Calculated properties

Formula, Case, Method, Remark, Result
"α-quartz SiO₂(0001), geminal silanol density 9.7 nm⁻²", "band of the rock of CH3 bonded to Si (the highest in wavenumber of 3 such; 3 modes per cell) at the reacting site after the step O-H* + SiMe3(NMe2) → O-SiMe3* + HNMe2, 1.4 nm² cell", r2SCAN+rVV10, such values missed their lab check in r2SCAN+rVV10; the product may have lower forms, lowest harmonic frequency in the band 861 1/cm; upper end of the band's harmonic frequency range 873 1/cm; harmonic vibrational frequency for an electric field normal to the surface 872 1/cm; harmonic IR band position for light polarized parallel to the surface 867 1/cm
bare p(2x2) Ge(100) slab with buckled Ge–Ge dimers, "band of the rock of CH2 bonded to C and N (mixed with the rock of CH3 bonded to C; the lower in wavenumber of 2 such; 4 modes per cell) at the reacting site after the step Hf(NEtMe)4 → Hf(NEtMe)3* + NEtMe*, 1.3 nm² cell", r2SCAN+rVV10, the product may have lower forms, lowest harmonic frequency in the band 782 1/cm; upper end of the band's harmonic frequency range 803 1/cm